Computed values

orthorhombic Pd2SeO in Fmmm was studied in MACE-MPA-0 (machine-learned potential), where its G_Hill equals 18.52 GPa, its Young's modulus E in the Hill approximation equals 52.36 GPa, its maximum zone-centre vibrational frequency of the computational cell equals 376.0 cm⁻¹, its excess enthalpy over a mechanical mixture of P42/mmc PdO and P42/mmc PdSe equals 177.6 meV atom⁻¹, its isotropic Poisson ratio (VRH) equals 0.413 and its longitudinal acoustic velocity (polycrystalline average) equals 4.066 km s⁻¹.

Within GGA-PBEsol, Ti3AlN4 in P3m1 is found to have a near-Fermi-level density of states (DOS, window half-width ≈ 0.4 eV) of 0.544 states/eV per atom.

InB5N6 in P31m was studied in mBJ, where its calculated Eg equals 5.51 eV.

tetragonal PbSn4Se5 in I4/mmm was studied in GGA-PBE, where its unit cell dimension a equals 4.305 Å and its lattice parameter c equals 30.46 Å.

A (100)-oriented surface of tetragonal MnFeNi2 in I-4m2 (3.6 Å thick film) was studied in DFT-LDA (remark: doubtful), where its spin polarization near the Fermi level equals -61.46 %.

When BaS (cubic, Fm-3m) is measured, the electron affinity is 0.84 eV (800 K). Within PBE+D3(BJ), the (001) surface of rock-salt BaS in Fm-3m (16.1 Å film) is found to have an electron affinity χ of 2.16 eV.

Within PET-OMat-S (machine-learned potential), the (11-20) surface of In2NAs in P3m1 (7.7 Å film) is found to have a specific surface energy of 0.20 J/m2.

B substituting for N (B_N) (next to 2 Ti and 4 Zr) in monoclinic ordered Zr0.5Ti0.5N in P2/m (1 in every 16 substituted) was studied in r²SCAN, where its near-Fermi-level density of states (DOS, window half-width ≈ 0.4 eV) equals 0.352 states/eV per atom.